First-principles data

According to HSE12s, monoclinic Tl$_2$PdHgCl$_6$ in C2/m has a calculated maximum gap around the Fermi energy of 2.998 eV and a calculated ε(lowest unoccupied) − ε(highest occupied) of 2.998 eV.

At the r2SCANh level, a neutral vacancy on the Se sublattice (site 2 of 3) in monoclinic Sb$_4$SSe$_3$Te$_2$ in Cm (30 atoms/cell) (remark: doubtful: the cells may differ in a second way, such as a distortion that only some of them made, so their differences needn't come from the stated change) shows a calculated maximum gap around the Fermi energy of 0.736 eV and a calculated ε(lowest unoccupied) − ε(highest occupied) of 0.736 eV.

At the DFT-HSE06 level, F at the O position in rhombohedral Ag$_3$CuO$_2$ in R$\bar{3}$m (1 of 8 replaced) shows a calculated maximum gap around the Fermi energy of 0.987 eV and a calculated ε(lowest unoccupied) − ε(highest occupied) of 0.000 eV.

At the DD-RSH-CAM level, a neutral vacancy on the N sublattice in hexagonal RaThN$_2$ in P6$_3$/mmc (32 atoms/cell) (remark: doubtful) shows a calculated maximum gap around the Fermi energy of 0.249 eV, a calculated ε(lowest unoccupied) − ε(highest occupied) of 0.000 eV, a total magnetization of the cell of 0.500 Bohr magnetons and a highest spin magnetic moment among all atomic sites of 0.032 Bohr magnetons.

According to DFT-HSE06, a sheet of Hf2S3Te has a calculated maximum gap around the Fermi energy of 0.622 eV and a calculated ε(lowest unoccupied) − ε(highest occupied) of 0.622 eV.

At the r2SCAN50 level, Pb substituting for Al in SrAl2P2 in P63/mmc (1 in 12) (remark: doubtful) shows a calculated maximum gap around the Fermi energy of 0.852 eV, a total magnetization of the cell of 0.500 Bohr magnetons and a highest spin magnetic moment among all atomic sites of 0.025 Bohr magnetons.

According to DFT-HSE06, a neutral vacancy on the Ga sublattice (site 2 of 4) in monoclinic Ga$_4$AlAsSb$_4$ in Cm (30 atoms/cell) has a calculated maximum gap around the Fermi energy of 0.660 eV and a calculated ε(lowest unoccupied) − ε(highest occupied) of 0.000 eV.

According to HSE06+D3, cinnabar-type HgSe in P3$_2$21 has a calculated maximum gap around the Fermi energy of 1.607 eV and a calculated ε(lowest unoccupied) − ε(highest occupied) of 1.607 eV. In the lab, HgSe (F-43m) shows a band gap of 0.0 eV (zero-gap material).